Computed values

DFT (PBEsol) run on AlSbO2Se2 (Cmmm) finished: computed E_gap = 0.00 eV